First-principles data

With SG4, we obtain for the (10-11) surface plane of PdAu<sub>2</sub> (No. 166) (6.1 Å thick) a workfunction of 4.99 eV.
With DFT-HSE06, we obtain for the (110) surface plane of pyrite-type GeN<sub>2</sub> (8.3 Å thick) a workfunction of 5.03 eV.
Calculations on the (110) surface plane of Ag<sub>6</sub>ZnSn<sub>2</sub> (No. 71) (11.4 Å thick) with DFT-HSE06 yield a workfunction of 4.44 eV.
Calculations on the (010) surface plane of TiMoAl<sub>2</sub> (No. 44) (12.6 Å thick) with r2SCAN+SOC yield a workfunction of 4.32 eV.
Calculations on the (10-10) surface of MgYNi2Si2 (P-3m1) (10.5 Å film) with DFT-r2SCAN yield a workfunction of 4.72 eV.
With DFT-PBEsol, we obtain for the (110) surface plane of AgCu<sub>3</sub> (No. 123) (5.7 Å thick) a workfunction of 4.66 eV.
With optB88-vdW, we obtain for the (001) surface of CrRu3 (Pmmn) (13.8 Å film) a workfunction of 4.61 eV.
With DFT-HSE06, we obtain for tungsten incorporated on the niobium sublattice in a sheet of Nb<sub>3</sub>Br<sub>8</sub> (sublattice concentration 1/9) a workfunction of 4.49 eV.